Simulation summary

[r2SCAN+rVV10] Li3In2I5 in C2/m: computed band gap = 2.6 eV
[HSE06 hybrid DFT] rutile PdO2: computed band gap = 0.5 eV
[optB86b-vdW] TeOBrCl3 in P1, #1: computed band gap = 1.8 eV
[HSE06 hybrid DFT] tetragonal Sr2MgTeO6: computed band gap = 4.6 eV
[r2SCAN+rVV10] (NH4)2Se4 in C2, #5: computed band gap = 1.3 eV
[HSE06 hybrid DFT] KNaMg2H6 in P-31m, #162: computed band gap = 4.5 eV
[HSE06 hybrid DFT] AuNbI6 in C2/c: computed band gap = 1.4 eV
[DFT (PBE)] Cr2N in Pnnm, #58: computed band gap = 0.0 eV; vs measured: Cr2N (P-31m): band gap = 0 eV (metallic, no gap)
[HSE06 hybrid DFT] Sr3Ni2O5Cl2 in I4/mmm: computed band gap = 0.0 eV
[r2SCAN meta-GGA] ZnAl2S4 in R3m, #160: computed band gap = 0.3 eV; vs measured: ZnAl2S4 (spinel, Fd-3m): band gap = 3.42 eV
[HSE06 hybrid DFT] Ta2O4TeI in Pm, #6: computed band gap = 0.8 eV
[HSE06 hybrid DFT] calcite (CaCO3): computed band gap = 7.2 eV